We ran r2SCAN meta-GGA on the v(Bi)⁰ defect in AlBiS2 (P2/c) (Bi-rich limit) and found that its formation energy is 0.8 eV.

When a neutral O vacancy in PbSi9O20 (I-4) (O-rich) is calculated with r2SCAN meta-GGA, the formation energy is 2.4 eV.

We ran r2SCAN meta-GGA on the v(Fe)⁰ defect in Al4Fe3Mn (P4/mmm) (Fe-rich limit) and found that its formation energy is 1.4 eV.

When the v(Zn)⁰ defect in chalcopyrite zinc silicon phosphide (Zn-rich limit) is calculated with r2SCAN+rVV10, the formation energy is 3.5 eV.

We ran r2SCAN meta-GGA on a neutral Tl vacancy in TlHoW2O8 (C2/c) (Tl-rich) and found that its formation energy is 3.2 eV.

When the v(O)⁰ defect in Mo4K5AsO16 (P-1) (O-rich limit) is calculated with r2SCAN meta-GGA, the formation energy is 4.1 eV.

When the v(O)⁰ defect in RuAcO3 (Pnma) (O-rich limit) is calculated with r2SCAN+U, the formation energy is 4.2 eV.

When the v(O)⁰ defect in OsCdK2O6 (Fm-3m) (O-rich limit) is calculated with r2SCAN meta-GGA, the formation energy is 1.7 eV.